Crystal, Theory, W-Br bond length in the transition state (breaking bond) [angstrom], Br-H bond length in the transition state (forming bond) [angstrom], "Imaginary frequency of the transition state (magnitude, rigid slab) [cm⁻¹]", "Q_ads^TS (Bader, net) [e]", Zero-point energy contribution to the forward activation barrier [eV]
surface step WBr* + H* → W* + HBr* on a W(110) surface, rev-vdW-DF2, 3.50, 1.47, 74, -0.20, -0.02